formula & symmetry & method & net magnetic moment μ [μB per atom] \\
\hline
Rb$_{2}$Cu$_{2}$Cl$_{5}$ & Ima2 & r2SCAN+U+rVV10 & 0.07 \\
Cs2RbHgF6 & Fm-3m & r2SCAN & 0.10 \\
BaIrO$_{5}$ & P$\bar{1}$ & r2SCAN & 0.00 \\
RbGd$_{2}$CuSe$_{4}$ & Cmcm & r2SCAN+rVV10 & 0.00 \\
Co$_{5}$Pd & C2/m & r2SCAN & 1.61 \\
LuNi$_{2}$O$_{4}$ & Fd$\bar{3}$m & r2SCAN+U & 0.43 \\
CrHI4 & C2/c & r2SCAN+U+rVV10 & 0.50 \\
CaCuGeO4·H2O & P21/c & r2SCAN & 0.00 \\
CuRuF$_{6}$ & P$\bar{1}$ & r2SCAN & 0.38 \\
Na2Ca3PuS6 & C2/m & r2SCAN & 0.33 \\
LiTlPu$_{2}$S$_{4}$ & Cmcm & r2SCAN & 0.00 \\
CsIrTeO$_{6}$ & Imma & r2SCAN & 0.00 \\
Cs$_{3}$Na$_{2}$LaBr$_{9}$ & P$\bar{3}$m1 & r2SCAN+rVV10 & 0.07 \\
K$_{2}$Pu$_{2}$VS$_{6}$ & C2/m & r2SCAN+rVV10 & 1.00 \\
Li$_{2}$NpSnBr$_{8}$ & P$\bar{1}$ & r2SCAN+U & 0.25 \\
Tl3GaCr2Te6 & C2/m & r2SCAN+rVV10 & 0.50 \\
Pb$_{4}$MnS$_{5}$ & I4 & r2SCAN+rVV10 & 0.00 \\
Ca$_{3}$Ti$_{2}$Si$_{4}$O$_{14}$ & C2/c & r2SCAN+U & 0.09 \\
Sc$_{2}$CoCuIn$_{4}$ & Amm2 & r2SCAN & 0.00 \\
Cs3Hg2PdF9 & P-3m1 & r2SCAN & 0.00 \\
Pd$_{12}$Au$_{3}$In & P4/mmm & r2SCAN & 0.02 \\
LaIr$_{2}$Sb$_{2}$ & P4/nmm & r2SCAN & 0.08 \\
CoNiRh & P2$_{1}$/m & r2SCAN & 1.22 \\
Cs$_{2}$YPu$_{3}$O$_{12}$ & C2/m & r2SCAN & 0.28 \\
TiCoGa & R3m & r2SCAN & 0.00 \\
C$_{16}$H$_{20}$Cl$_{2}$FeMnN$_{6}$O$_{2}$ & P$\bar{1}$ & r2SCAN+rVV10 & 0.10 \\
Ca$_{4}$Ru$_{6}$O$_{19}$ & I23 & r2SCAN & 0.00 \\
Zr$_{2}$FeNiSb$_{2}$ & R3m & r2SCAN & 0.00 \\
FeRh$_{4}$Pt & P4/mmm & r2SCAN & 0.00 \\
AgCoRuF6 & P-31c & r2SCAN+U & 0.00 \\
Mo$_{2}$CrPd$_{8}$ & C2/m & r2SCAN & 0.00 \\
BaMnFeF7 & Cc & r2SCAN+U & 0.00 \\